First-principles data

Formula  Symmetry  System  Functional  Remark  Result
adlayer of MoCp on Si-terminated hexagonal MoSi2(10-11)  -  surface cell area 1.07 nm²  rev-vdW-DF2  not checked against measurements; the surface itself rearranges  ΔEf per adsorbate at 4.7 nm^-2 vs. Mo(s), CH4(g), H2(g), mean 5.20 eV
otherwise clean Si(001)-2×1 with an in-plane strain of −3.0%  -  reaction SiH2Cl* → SiHCl* + H* (decomposition of an adsorbed fragment; the group's H moves to a surface Si atom that is two bonds from its site, and its Si atom bonds to a surface Si atom that is two bonds from its site) at the two atoms of one dimer (Si-SiH2Cl and Si-Cl), 2.22 nm² surface cell  HSE06-D3(BJ)//r2SCAN+rVV10  not checked against measurements; a state with two lone dangling bonds may have a lower, spin-polarized form  ΔrE -0.66 eV
one H2 molecule on free-standing graphene with a divacancy whose 4 rim atoms are replaced by N  -  dissociated and chemisorbed  r2SCAN+rVV10  one such state, which may not be the lowest  net spin moment 0.00 Bohr magnetons
Mo(NtBu)2(NMe2)2 adsorbed on β-Si3N4(0001) with 6.0 F and 6.0 NH per nm²  -  coverage 0.67 per nm², intact  r2SCAN+rVV10  not checked against measurements  adsorption energy (negative if bound) -0.77 eV
the reaction SiHF3* → SiF3* + H* on Mo(321)  -  -  harmonic transition-state theory on RPBE//rev-vdW-DF2  the path may rise further; it probably has a faster way to split; only an estimate, as no saddle converged; the reactant is unbound in this method, so this means little  log10 of the forward rate constant in s⁻¹ at 200 °C 8.5; log10 of the forward rate constant in s⁻¹ at 300 °C 9.1; log10 of the forward rate constant in s⁻¹ at 400 °C 9.6
gas-phase dissociative ionization e⁻ + WCl5(PMe3) → WCl5⁺ + PMe3 + 2 e⁻  -  -  PBE0-D3(BJ)//ωB97X-D3(BJ)  not checked against measurements  thermochemical reaction threshold ΔE(0 K) 10.19 eV
BN  F-43m  In substituting for B at the (111) coherent twin boundary, rotation twin, q = 0  r²SCAN  not checked against measurements  segregation energy at the site closest to the fault plane (negative = bound) -0.237 eV; segregation energy at the lowest-energy site near the fault (negative = bound) -0.333 eV; change in fault energy per 1% of sites, estimated for a dilute random solid solution -8.7 mJ/m²
a shorted capacitor of wurtzite Al0.67Sc0.33N (0001) between Al(111) electrodes  -  8 cation planes thick, ordered alloy with zigzag chains of the rarer cation, fcc Al strained to fit the film, abrupt single-domain model, with 1/3 F added for each outermost cation at its top interface, polarized away from the top interface  TASK on r2SCAN+rVV10 geometries  not checked against measurements; an electrode reconstructed; an electrode reconstructed in the reference capacitor  change in the top electron barrier on going from the stoichiometric to the off-stoichiometric interface 0.86 eV
the gas-phase dissociative ionization e⁻ + GeCl2(NCMe) → GeCl(NCMe) + Cl⁺ + 2 e⁻  -  NCMe: acetonitrile  ωB97M-V//ωB97X-D3(BJ)  not checked against measurements  thermochemical reaction threshold ΔE(0 K) 17.05 eV
dissociation of gaseous ZrF2(OH) into ZrF2 and OH  -  -  B2GP-PLYP-D3(BJ)//ωB97X-D3(BJ)  not checked against measurements; a ground state's spin is unsure  dissociation energy at 0 K 5.79 eV
e + MoOCl(NH2) → Cl + MoO(NH2)+ + 2e (dissociative ionization, gas phase)  -  -  r2SCAN-D4//ωB97X-D3(BJ)  not checked against measurements; a ground state's spin is unsure  thermochemical reaction threshold ΔE(0 K) 12.18 eV
amorphous multicomponent oxide with In, Ga and Zn cations in a mole ratio of 5:1:6  -  O atom (bonded to 1 In and 3 Zn; 2.51 Å from the defect) at an O vacancy holding one H (charge -1; as H on metal; the missing O was bonded to 2 In and 2 Zn; nearest metals In at 1.6 Å, In at 1.9 Å, In at 2.5 Å, Zn at 2.5 Å and Zn at 2.8 Å)  LAK on r2SCAN geometries  such values missed their lab check; a learned potential made the glass; it may ionize in a larger cell; metals trap two of the electrons, and in HSE06 such forms are almost never as stable as charge +1; includes a lasting rearrangement of the glass  C_Q (e²qQ/h) of ¹⁷O 2.17 MHz
bare (111) facet of bixbyite-structured In2O3  -  ligand transfer O* + SiF4 → O-SiF3* + F*, which hands F to a top In atom (originally bonded to 5 O), 1.78 nm² surface cell  HSE06-D3(BJ)//r2SCAN+rVV10  not checked against measurements  reactant adsorption energy before reaction (negative means binding) -1.30 eV
gaseous Mo(SiH3O)2I2  -  -  ωB97M-V//ωB97X-D3(BJ)  -  multiplicity of the electronic ground state 3
uncovered (111) face of CoSi2 with a terminal silicon–cobalt–silicon trilayer  -  Mg atom (bonded to 3 C, and to Co and Si of the surface) of intact adsorbed MgCp2, at a coverage of 0.91/nm²  PBEsol ΔSCF on r2SCAN+rVV10 geometries  not checked against measurements; partly dissociated, with a bond stretched by over 18%  core-level Mg 2p3/2 binding-energy shift (relative to Mg bonded to 10 C in gaseous MgCp2, after adding the adsorbate-free surface's work function) -0.91 eV
Al2O3 on the cation-terminated In0.5Ga0.5As(001) surface  -  Ga atom (bonded to 2 O at 1.90 to 1.93 Å and 2 As at 2.42 to 2.47 Å; 1.0 Å into the In0.5Ga0.5As from the interface) in a stack  HSE06 ΔSCF  atoms' shifts narrowly missed their lab check; one small model of the interface; the alloy is an ordered stand-in  Ga 2p binding energy shift relative to the average inside the In0.5Ga0.5As layer 0.20 eV